the PdCu4(010) surface in No. 12 (3.7 Å film) was studied in HSE, where its near-Fermi-level density of states (DOS, window half-width ≈ 0.2 eV) equals 0.249 states/eV per atom.
The (11-20) surface of Ba3SnN in P63/mmc (15.1 Å film) was studied in r²SCAN+SOC, where its near-Fermi-level density of states (DOS, window half-width ≈ 0.2 eV) equals 0.819 states/eV per atom.